DFT results

ordered Ge0.4Si0.6 in C2/c, no. 15, (110) slab, 4.7 Å film with H-terminated surfaces
functional: HSEsol
VBM depth below vacuum: 5.73 eV

ordered CdS0.4Se0.6 in R3m, no. 160, (11-20) slab, d_slab = 8.5 Å
functional: MS2
VBM depth below vacuum: 5.95 eV

BaCs2I4 in C2/m, no. 12, (010) slab, d_slab = 10.2 Å
functional: HISS
VBM depth below vacuum: 6.56 eV

ordered In0.5Ga0.5Te in P-3m1, no. 164, 2D slab, layer count 1
functional: HSE06+D3
remark: doubtful
VBM depth below vacuum: 5.82 eV

PtLi2H6 in Fm-3m, no. 225, (111) slab, d_slab = 3.8 Å
functional: DFT-PBEsol
VBM depth below vacuum: 6.07 eV

Ca2SiO4 in C2/c, no. 15, (001) slab, d_slab = 5.9 Å
functional: DFT-PBEsol
VBM depth below vacuum: 6.46 eV

BiMgBaF in P4/nmm, no. 129, (100) slab, d_slab = 7.0 Å
functional: DFT-HSE06
VBM depth below vacuum: 3.48 eV

BiSF in P3m1, sheet, 2 layers
functional: rev-vdW-DF2
remark: doubtful
VBM depth below vacuum: 7.17 eV

TiHf2O6 in P4_2/mnm, no. 136, (001) slab, d_slab = 4.7 Å
functional: DFT (LDA)
VBM depth below vacuum: 4.58 eV

Zn2Cd3MgS6 in P31m, no. 157, (10-10) slab, d_slab = 6.0 Å
functional: vdW-DF-cx
VBM depth below vacuum: 6.30 eV

Mg2SiO4 in Fddd, (001) surface, 13.5 Å film
functional: DFT (LDA)
VBM depth below vacuum: 7.13 eV

MnSrF6 in R-3m, no. 166, (11-20) slab, d_slab = 7.1 Å
functional: HISS
VBM depth below vacuum: 11.94 eV

AlP3, slab cut parallel to the (10-11) plane, film thickness ~10 Å
functional: BEEF-vdW
VBM depth below vacuum: 4.87 eV

CeH2P2O6 in P-3m1, sheet, 1 layer
functional: rVV10
VBM depth below vacuum: 6.74 eV

NiAsO4 in I4_1md, no. 109, (110) slab, d_slab = 13.2 Å
functional: HISS
VBM depth below vacuum: 9.33 eV

UO2F2 in R-3m, no. 166, 2D slab, 4-layer
functional: HISS+SOC
VBM depth below vacuum: 11.00 eV

Pb2CaTe3 in Immm, no. 71, (010) slab, d_slab = 12.8 Å
functional: DFT-HSE06
VBM depth below vacuum: 4.80 eV

CuHgInTe3 in Cm, (010) surface, 11.1 Å film
functional: MGGAC
VBM depth below vacuum: 5.14 eV

Cu2BaTe2 in Pnma, no. 62, (010) slab, d_slab = 4.4 Å
functional: HSEsol
VBM depth below vacuum: 4.44 eV

CuAuSeS3 in P2_1/m, no. 11, (001) slab, d_slab = 22.9 Å
functional: DFT-PBEsol
VBM depth below vacuum: 5.02 eV

CuFrAs in C2/m, no. 12, (010) slab, d_slab = 4.1 Å
functional: DFT-HSE06
VBM depth below vacuum: 3.07 eV

ordered Cd0.6Zn0.4S0.4Te0.6 in Imm2, no. 44, (100) slab, d_slab = 8.6 Å
functional: DFT (LDA)
VBM depth below vacuum: 5.28 eV

CuBaBSe3 in C2/m, no. 12, (100) slab, d_slab = 10.3 Å
functional: HSE12s+SOC
remark: doubtful: the cells may differ in a second way, such as a distortion that only some of them made, so their differences needn't come from the stated change
VBM depth below vacuum: 4.40 eV

As2O3, sheet
functional: TASK
VBM depth below vacuum: 6.31 eV